Calculated properties

Cd2Ge2As3P (C2), interstitial H, in the growth that favours it most; r2SCAN+rVV10 with HSE06 band edges; defect formation energy E^f for a mid-gap Fermi level: 1.29 eV
Ag2CdGeTeSe3 (Cm), point defect Vac_Cd, Δμ at the growth limit of lowest defect ΔHf; r2SCAN+rVV10 with HSE06 band edges; defect formation energy E^f for a mid-gap Fermi level: 1.00 eV